Computed values

PBEsol on HSE06 geometries predicts that Ga on Ti's site next to interstitial H in rutile TiO2 [P42/mnm] (charge -1, spin 1/2, about C1 symmetry, nucleus: Ti with 6 O at 1.95 to 2.04 Å, with the most spin) (remark: not checked against measurements) has a quadrupole coupling eQVzz/h of ⁴⁷Ti of 0.59 MHz.
PBEsol on HSE06 geometries gives a Ti–Y defect pair (Ti_Hf–Y_Hf) in ferroelectric orthorhombic HfO2 (charge 0, spin 1/2, about C1 symmetry, nucleus: Ti with 7 O at 1.88 to 2.29 Å, part of the defect, 2.15 Å from the atom with the most spin) (remark: not checked against measurements; a lower, rearranged state exists; the electron may be partly the host's own; the sign means little, as η is near 1) a quadrupole coupling eQVzz/h of ⁴⁷Ti of 32.1 MHz.
r2SCAN on HSE06 geometries predicts that Os incorporated on the Ti sublattice (Os_Ti) in antiferrodistortive O3SrTi (charge 0, spin 1, about C1 symmetry, nucleus: Ti with 6 O at 1.89 to 2.02 Å, 3.94 Å from the atom with the most spin) (remark: not checked against measurements; some of the distortion may be the host's own) has a quadrupole coupling eQVzz/h of ⁴⁷Ti of 8.80 MHz.